HSE06 gives SrIn (Fdd2) (r2SCAN structure, axes c < a < b) (remark: its Fermi surface is small, so slight doping could change this greatly) a specific Sharvin conductance, (001) plane of 0.0337 ×10¹⁵ S/m², a specific Sharvin conductance, (100) plane of 0.0557 ×10¹⁵ S/m², a specific Sharvin conductance, (010) plane of 0.0416 ×10¹⁵ S/m², a specific Sharvin conductance, (110) plane of 0.0542 ×10¹⁵ S/m², a specific Sharvin conductance, (101) plane of 0.0457 ×10¹⁵ S/m² and a specific Sharvin conductance, (011) plane of 0.0349 ×10¹⁵ S/m².

PBEsol (partly with r2SCAN force constants) + T-matrix and Boltzmann transport gives Ni incorporated on the Ga sublattice (NiGa) in cubic GaAs (charge -1, 2 unpaired electrons, no free-carrier scattering, 1e20 defects/cm³) (remark: the same calculation in r2SCAN missed its lab check on dopants that give free carriers; the defect's scattering is probably a little low; leaves out scattering by the defect's spin or reorientation; from a small supercell, whose images affect the defect strongly; sensitive to a small gap between the defect's levels) a lattice thermal conductivity κ_L at 300 K for a boundary mean free path of 20 nm of 4.99 W/m-K, a lattice thermal conductivity κ_L at 300 K for a boundary mean free path of 100 nm of 8.98 W/m-K and a lattice thermal conductivity κ_L at 300 K for a boundary mean free path of 1000 nm of 13.2 W/m-K.

LDA on r2SCAN+rVV10 geometries predicts that a freestanding ZrO2 membrane with (111) faces and 5 cation layers, derived from the cubic Fm-3m polymorph (at -1.5% biaxial strain, bare, held to its symmetry) (remark: not checked against measurements; keeps its phase only while its symmetry is held) has an E_surf (mean of both faces, relative to the equally strained crystal) of 1.14 J/m2, a relative energy (unstrained monoclinic P21/c bulk taken as zero) of 400.1 meV per cation and a magnitude of the vacuum potential step across the slab of 0.00 eV.

r2SCAN+rVV10//rev-vdW-DF2 gives NH2 adsorbed on a (0001) ruthenium surface already carrying 1.3 ethylcyclopentadienyl ligands per square nanometer (1.59 nm² cell) (remark: the same calculation in rev-vdW-DF2 missed its lab check on clean surfaces; the clean surface's cell may differ in width) an adsorption energy relative to that on the clean surface (positive = destabilized) of 0.17 eV.

r2SCAN-D4//ωB97X-D3(BJ) predicts that the gas-phase dissociative ionization e⁻ + Si(OH)(OEt)2 → Si(OH)(OEt)⁺ + OEt + 2 e⁻ (remark: not checked against measurements; a structure keeps a stray imaginary mode) has a thermodynamic energy threshold E_thr at 0 K of 11.23 eV.

r2SCAN molecular dynamics predicts that the recoil ejection of CH3 from the surface of α-cristobalite SiO2(101) with 4.9 OCH3 per nm² (kick along the outward normal to the group CH3 as a whole, which has 1 C-O bond to the surface and whose C lies 1.02 Å below the highest atom, 1.63 nm² cell at 0 K, one trajectory after a recoil of 6.186 eV) has a force on CH3 at 6.09 fs (positive back toward the surface) of 4.03 eV/Å, a force on CH3 at 13.88 fs (positive back toward the surface) of 3.58 eV/Å, a force on CH3 at 23.36 fs (positive back toward the surface) of 2.66 eV/Å, a force on CH3 at 38.75 fs (positive back toward the surface) of 1.09 eV/Å, a force on CH3 at 65.75 fs (positive back toward the surface) of 0.31 eV/Å and a force on CH3 at 109.25 fs (positive back toward the surface) of 0.04 eV/Å.

HSE06 predicts that a pair made of an O vacancy and an O vacancy (VO–VO) in zircon (ZrSiO4) (in its lowest form at each charge) (remark: not checked against measurements) has a relaxation volume in charge state +1 with the Fermi level at the valence band maximum of -2.7 Å³ and a relaxation volume (charge state +1, electron reservoir at the CBM) of 1.7 Å³.

r2SCAN+rVV10 gives the etch step CF3I(g) → CF2 (on 1 N) + F (on 1 Si) + I (on 1 Si) (CF3I breaking its C-I bond) on pristine (0001) facet of β-phase Si3N4 (1.50 nm² cell) (remark: the surface is metastable, as it has a lower form) an iodine–carbon separation in the transition state for the bond that breaks of 2.87 Å.

HSE06 predicts that a vacant N site near the interface of Si3N4 on both polar faces of GaN (5.5 Å into the amorphous Si3N4 from interface 1, the Ga face, (0001), of GaN against Si3N4, at a site bonded to 3 Si) (remark: one site in one model; a metastable level; includes a wider rearrangement of the stack; the defect moves or rebonds away from this site; not converged with the cell's size; this method missed its lab check) has a thermodynamic charge-state transition energy (0/-1) from the valence band top of GaN of 1.70 eV, a distance below the GaN CBM of the Fermi level at which charge states 0 and -1 have equal formation energy of 1.51 eV, an E_t − E_v (0/-1), a-Si3N4 of 1.33 eV and a depth of the (0/-1) defect level below the conduction band edge of amorphous Si3N4 of 3.11 eV.

one-shot HSE06 on r2SCAN+rVV10 orbitals and geometries gives a freestanding (201)-oriented antipolar Pbca HfO2 thin film with a thickness of 12 cation layers (indexed on a 10.0 × 5.2 × 5.0 Å cell, bare) (remark: not checked against measurements; the k-mesh can miss a band edge) a bulk-referenced electron affinity (average of the two surfaces) of 1.04 eV.

r²SCAN predicts that an O atom (bonded to 3 In; 3.65 Å from the defect) at an O vacancy (charge +2; the missing O was bonded to 4 In; nearest metals In at 2.1 Å, In at 2.3 Å, In at 2.6 Å, In at 2.7 Å and Zn at 3.0 Å) in amorphous oxide of In and Zn in the atomic ratio 1:1 (remark: not checked against measurements; a learned potential made the glass; includes a lasting rearrangement of the glass; without the cell's charged background, about 0.2 eV higher per unit of positive charge; with the core hole its sign may differ) has an initial-state ΔBE(O 1s) vs. the O mean in the defect-free film of -0.09 eV and an initial-state contribution to the O 1s binding energy shift, referenced to the same atom with no defect present of -0.05 eV.

rev-vdW-DF2 gives the reaction Al(CH3)2Cl* + RuF5* → Al(CH3)2ClF* + RuF4* on Al-terminated RuAl(100) a breaking Ru-F bond distance at the TS of 2.79 Å, an Al-F bond length in the transition state (forming bond) of 3.81 Å, an imaginary frequency of the transition state (magnitude, rigid slab) of 186 cm⁻¹, a net adsorbate charge at the transition state from Bader analysis of -3.70 e and a ZPVE correction to the forward barrier height of -0.04 eV.